| Compound | Space group | Case | Method | Remark | Electron affinity [eV] | experimental value |
|---|---|---|---|---|---|---|
| RbFeMo2O8 | P-3 | (10-10) surface, 14.8 Å film | DFT-PBEsol | not the ground state | 5.24 | - |
| orthorhombic CaSn2O3 | Pnma, no. 62 | sheet, 2-layer stack | TPSS | - | 3.01 | - |
| Hf2S3Se | Pm | sheet, 3 layers | DFT (LDA) | - | 5.44 | - |
| monoclinic KGaSe2(001) surface | C2/c, no. 15 | 21.4 Å thick film | DFT-r2SCAN | - | 2.61 | - |
| tetragonal AgCu2PSe4(100) surface | I-42m, no. 121 | 8.6 Å thick film | N12-SX | - | 4.06 | - |
| orthorhombic ScIn2N3(010) surface | Immm, no. 71 | 4.6 Å thick film | SCAN+rVV10 | - | 3.47 | - |
| orthorhombic KAs(001) surface | P2_12_12_1, no. 19 | 5.8 Å thick film | DFT-r2SCAN | - | 0.83 | - |
| trigonal Ba3Se2Po(10-10) surface | P-3m1, no. 164 | 16.4 Å thick film | DFT-r2SCAN | - | 2.45 | - |
| orthorhombic Cd2HgSSe2(010) surface | Cmc2_1, no. 36 | 7.4 Å thick film | DFT-PBEsol | - | 4.53 | - |
| orthorhombic calcium peroxide (CaO2) | Immm, no. 71 | (001) surface, 11.4 Å thick film | DFT-HSE06 | - | 0.81 | - |
| orthorhombic cadmium telluride (CdTe) | Pbca, no. 61 | (010) surface, 4.6 Å thick film | DFT-PBEsol | - | 3.40 | CdTe (zinc blende, F-43m): electron affinity = 4.3 eV |
| hexagonal radium oxide (RaO) | P6_3/mmc, no. 194 | (11-20) surface, 7.8 Å thick film | r2SCAN+SOC | - | 0.75 | - |
| Ag2GeSTe2 | Cmc21 | (100) surface, 19.5 Å film | DFT-r2SCAN | - | 4.57 | - |
| hexagonal LiBaP(11-20) surface | P6_3/mmc, no. 194 | 9.0 Å thick film | DFT-r2SCAN | - | 1.79 | - |
| Rb2KCoH6 | Fm-3m | (110) surface, 8.8 Å film | DFT-HSE06 | - | 1.58 | - |
| trigonal YTlGeBr6(11-20) surface | P312, no. 149 | 10.8 Å thick film | DFT-r2SCAN | - | 3.13 | - |
| InTe | R-3m | sheet, 2 layers | HSEsol | - | 3.97 | - |
| triclinic YAsS4 | P-1, no. 2 | sheet, 1L nanosheet | HSE06+D3 | - | 4.56 | - |
| orthorhombic SrO4Cl2 | Ccce, no. 68 | sheet, 2-layer stack | r2SCAN+rVV10 | - | 1.62 | - |
| trigonal SrCu2Se2(11-20) surface | P-3m1, no. 164 | 10.3 Å thick film | DFT-r2SCAN | - | 2.54 | - |
| tetragonal YScN2(110) surface | I4_1/amd, no. 141 | 9.9 Å thick film | DFT-HSE06 | - | 1.92 | - |
| tetragonal zirconium germanate (ZrGeO4) | I4_1/amd, no. 141 | (110) surface, 9.5 Å thick film | DFT-r2SCAN | - | 3.79 | - |
| LaBr3 | - | (0001) film, about 11 Å thick, with Cl for the outermost Br | DFT-PBEsol | - | 3.29 | - |
| K2CuNbSe4 | Fddd | (010) surface, 13.4 Å film | DFT-PBEsol | - | 3.35 | - |